Calculated properties

Crystal & System & Functional & Remark & ⁶⁷Zn quadrupole coupling C_Q (eQV_zz/h) [MHz] & Asymmetry parameter η of the electric field gradient tensor \\
\hline
a-InGaZnO$_4$ obtained at a quenching rate of 270 K ps⁻¹ & Zn atom (bonded to 4 O; 3.95 Å from the defect) at an O vacancy holding one H (charge -1; as H on metal; the missing O was bonded to 2 In and 1 Ga; nearest metals Zn at 1.7 Å, In at 2.0 Å, In at 2.5 Å, Zn at 3.0 Å and Ga at 3.5 Å) & r²SCAN & such values missed their lab check; a learned potential made the glass; it may ionize in a larger cell; metals trap two of the electrons, and in HSE06 such forms are almost never as stable as charge +1 & 27.7 & 0.64 \\